DFT results

near-interfacial O_i defect in an a-HfO₂/a-In₂O₃ stack, 0.3 Å into the amorphous HfO2 from interface 2, bonded to 1 Hf + 2 O at charge +2, bonded to 3 Hf at charge -2 by HISS (remark: one site in one model; not converged with the cell's size; its depth differs with its charge; the same calculation in HSE06 missed its lab check) -> effective electron correlation energy, U_eff, of the defect in charge state 0 2.02 eV
interstitial O atom close to the interface between Al₂O₃ and 4H-SiC(0001), 5.0 Å into the 4H-SiC from interface 2, the C face, (000-1), of 4H-SiC against Al2O3, bonded to 1 C + 2 Si at charge +2, bonded to 3 Si at charge -2 by TASK (remark: one site in one model; involves a charge that breaks a bond of the interface's own; the same calculation in HSE06 missed its lab check) -> effective electron correlation energy, U_eff, of the defect in charge state 0 2.18 eV, effective electron correlation energy, U_eff, of the defect in charge state -1 0.75 eV
near-interfacial O_i defect in an a-HfO₂/a-InGaZnO₄ stack, 3.2 Å into the amorphous HfO2 from interface 2, bonded to 1 Hf + 1 O at charge +2, bonded to 1 Ga + 2 In + 1 Zn at charge -2 by HSE06 (remark: one site in one model; the defect moves or rebonds away from this site; its depth differs with its charge; this method missed its lab check) -> effective electron correlation energy, U_eff, of the defect in charge state 0 2.21 eV
interstitial O near the interface of SiO2 on 4H-SiC(11-20), 7.4 Å into the 4H-SiC from interface 2, bonded to 1 C + 1 Si at charge 0, bonded to 4 Si at charge -2 by HSE06 (remark: one site in one model; this method missed its lab check) -> effective electron correlation energy, U_eff, of the defect in charge state -1 -1.82 eV
N at the O site near the GaN(0001) interface with Al₂O₃ on top, 1.8 Å into the amorphous Al2O3 from interface 2, the N face, (000-1), of GaN against Al2O3, at a site bonded to 3 Al by HISS (remark: one site in one model; includes a wider rearrangement of the stack; the same calculation in HSE06 missed its lab check) -> effective electron correlation energy, U_eff, of the defect in charge state +2 1.14 eV, effective electron correlation energy, U_eff, of the defect in charge state +1 -0.15 eV
interstitial oxygen in amorphous indium gallium oxide (In:Ga = 3:1), at a site where it rests at charge 0 as a peroxide ion, with O bonded to Ga at 2.07 Å, In at 2.25 Å, In at 2.61 Å, and O bonded to In at 2.05 Å, In at 2.19 Å by r2SCAN (remark: a learned potential made the glass; not checked against measurements, and a related check on crystals missed; a single hole may be bound too weakly; one site in one model; includes a lasting rearrangement of the glass; a lower form of another sort isn't counted) -> effective correlation energy U -0.55 eV
Ga at the Al site near the Al₀.₂₅Ga₀.₇₅N(0001) interface with Al₂O₃ on top, 4.8 Å into the amorphous Al2O3 from interface 1, the Ga face, (0001), of Al0.25Ga0.75N against Al2O3, at a site bonded to 4 O by HISS (remark: one site in one model; the same calculation in HSE06 missed its lab check) -> effective electron correlation energy, U_eff, of the defect in charge state -1 -0.83 eV
interstitial O in the HfSiO₄/Si(001) interface region, 0.5 Å into the Si from interface 2, the lower (001) face of Si against HfSiO4, bonded to 3 Si at charge +2, bonded to 2 Si at charge -2 by HISS (remark: one site in one model; its rebonding leaves an atom further out short of a bond; the same calculation in HSE06 missed its lab check) -> effective electron correlation energy, U_eff, of the defect in charge state -1 -3.11 eV
a Ga vacancy near the interface of pseudomorphic Al0.5Ga0.5N on GaN(0001), 3.5 Å into the Al0.5Ga0.5N from interface 2, the N face, (000-1), of GaN against Al0.5Ga0.5N, at a site bonded to 4 N by r2SCAN (remark: one site in one model; the defect moves or rebonds away from this site; a broken-symmetry spin state; the same calculation in HSE06 missed its lab check) -> effective electron correlation energy, U_eff, of the defect in charge state +2 -1.02 eV, effective electron correlation energy, U_eff, of the defect in charge state +1 0.64 eV
O vacancy close to the o-Hf₀.₅Zr₀.₅O₂(100)/a-Al₂O₃ heterointerface, 1.0 Å into the amorphous Al2O3 from interface 2, at a site bonded to 2 Al + 1 Zr by r2SCAN (remark: one site in one model; a lower structure may be missing; the same calculation in HSE06 missed its lab check) -> effective electron correlation energy, U_eff, of the defect in charge state +1 0.48 eV
Ni on Si's site near the interface of pseudomorphic Si0.75Ge0.25 on Si(001), 1.9 Å into the Si from interface 1, at a site bonded to 4 Si by TASK (remark: one site in one model) -> effective electron correlation energy, U_eff, of the defect in charge state +1 0.14 eV, effective electron correlation energy, U_eff, of the defect in charge state 0 0.48 eV, effective electron correlation energy, U_eff, of the defect in charge state -1 0.42 eV
As vacancy near the pseudomorphic Al₀.₂₅Ga₀.₇₅As/GaAs(001) interface, 5.0 Å into the Al0.25Ga0.75As from interface 1, at a site bonded to 1 Al + 3 Ga by HSE06 (remark: one site in one model; includes a wider rearrangement of the stack; this method missed its lab check) -> effective electron correlation energy, U_eff, of the defect in charge state +1 1.04 eV, effective electron correlation energy, U_eff, of the defect in charge state 0 -0.09 eV
N replacing O near the interface of SiO₂ on the polar Al₀.₂₅Ga₀.₇₅N surfaces, 5.5 Å into the amorphous SiO2 from interface 2, the N face, (000-1), of Al0.25Ga0.75N against SiO2, at a site bonded to 2 Si by HSE06 (remark: one site in one model; its depth differs with its charge; this method missed its lab check) -> effective electron correlation energy, U_eff, of the defect in charge state 0 0.24 eV
V_Al near the Si₃N₄/Al₀.₂₅Ga₀.₇₅N interface on the polar faces of Al₀.₂₅Ga₀.₇₅N, 3.9 Å into the Al0.25Ga0.75N from interface 2, the N face, (000-1), of Al0.25Ga0.75N against Si3N4, at a site bonded to 4 N by r2SCAN (remark: one site in one model; a nearby site is lower; a lower state of another sort isn't counted; the defect moves or rebonds away from this site; not converged with the cell's size; the same calculation in HSE06 missed its lab check) -> effective electron correlation energy, U_eff, of the defect in charge state -2 0.29 eV
near-interfacial N_i defect in an a-Al₂O₃/a-InGaZnO₄ stack, 1.1 Å into the amorphous InGaZnO4 from interface 1, bonded to 1 Ga + 2 O at charge +3, bonded to 1 Al + 1 Ga + 1 O + 1 Zn at charge -1 by r2SCAN (remark: one site in one model; a lower electronic state wasn't relaxed; not converged with the cell's size; the same calculation in HSE06 missed its lab check) -> effective electron correlation energy, U_eff, of the defect in charge state +2 0.27 eV
a Si vacancy near the interface of SiO2 on Si0.75Ge0.25(110) strained to Si, 6.5 Å into the Si0.75Ge0.25 from interface 2, at a site bonded to 2 Ge + 2 Si by HISS (remark: one site in one model; a nearby site is lower; a lower state of another sort isn't counted; the defect moves or rebonds away from this site; the same calculation in HSE06 missed its lab check) -> effective electron correlation energy, U_eff, of the defect in charge state -2 0.16 eV
single O vacancy near where noncrystalline Al₂O₃ meets the (112̄0) face of ZnO, 2.3 Å into the amorphous Al2O3 from interface 2, at a site bonded to 3 Al by TASK (remark: one site in one model; a nearby site is lower; a lower state of another sort isn't counted; not converged with the cell's size; a lower structure may be missing; the same calculation in HSE06 missed its lab check) -> effective electron correlation energy, U_eff, of the defect in charge state +1 1.24 eV
Ga at the As site near the GaAs(110) interface with HfO₂ on top, 7.3 Å into the GaAs from interface 1, the upper (110) face of GaAs against HfO2, at a site bonded to 4 Ga by HSE06 (remark: one site in one model; this method missed its lab check) -> effective electron correlation energy, U_eff, of the defect in charge state +1 0.36 eV, effective electron correlation energy, U_eff, of the defect in charge state 0 0.38 eV, effective electron correlation energy, U_eff, of the defect in charge state -1 0.30 eV
O_i near the SiO₂/Si-strained Si₀.₅Ge₀.₅(001) interface, 0.1 Å into the Si0.5Ge0.5 from interface 1, bonded to 2 Si at charge 0, bonded to 2 Si at charge -2 by TASK (remark: one site in one model; its rebonding leaves an atom further out short of a bond; the same calculation in HSE06 missed its lab check) -> effective electron correlation energy, U_eff, of the defect in charge state -1 -2.85 eV
interstitial H near the interface of SiO2 on Si(001) (model 3), 1.3 Å into the amorphous SiO2 from interface 1, bonded to 1 Si at charge +1, bonded to 1 Si at charge -1 by r2SCAN (remark: one site in one model; its rebonding leaves an atom further out short of a bond; the H stays a proton, with its electrons on the stack's own atoms; the same calculation in HSE06 missed its lab check) -> effective electron correlation energy, U_eff, of the defect in charge state 0 -0.41 eV
O at an interstitial site in amorphous In-Ga-Zn oxide (In:Ga:Zn = 2:1:2 at. ratio), at a site where it rests at charge 0 as a peroxide ion, with O bonded to Zn at 2.10 Å, In at 2.20 Å, In at 2.23 Å, and O bonded to In at 2.30 Å, In at 2.41 Å, In at 2.44 Å by HISS (remark: a learned potential made the glass; not checked against measurements, and a related check on crystals missed; a single hole may be bound too weakly; one site in one model) -> effective correlation energy U -1.49 eV
interstitial H near the interface of pseudomorphic In0.5Ga0.5P on GaAs(001), 4.2 Å into the GaAs from interface 1, bonded to 1 As + 1 Ga at charge +1, bonded to 1 Ga at charge -1 by HSE06 (remark: one site in one model; this method missed its lab check) -> effective electron correlation energy, U_eff, of the defect in charge state 0 -0.81 eV
near-interfacial O_i defect in an a-La₂O₃/a-SiO₂ stack, 5.3 Å into the amorphous La2O3 from interface 1, bonded to 3 La + 1 O at charge +2, bonded to 4 La at charge -2 by r2SCAN (remark: one site in one model; includes a wider rearrangement of the stack; the same calculation in HSE06 missed its lab check) -> effective electron correlation energy, U_eff, of the defect in charge state 0 1.05 eV
arsenic vacancy (V_As) close to the interface of gallium-terminated GaAs(001) with Al₂O₃, 1.7 Å into the GaAs from interface 1, the upper cation-terminated (001) face of GaAs against Al2O3, at a site bonded to 4 Ga by HSE06 (remark: one site in one model; the defect moves or rebonds away from this site; includes a wider rearrangement of the stack; a lower state of another sort isn't counted; not converged with the cell's size; this method missed its lab check) -> effective electron correlation energy, U_eff, of the defect in charge state +2 0.32 eV, effective electron correlation energy, U_eff, of the defect in charge state +1 1.03 eV, effective electron correlation energy, U_eff, of the defect in charge state 0 0.00 eV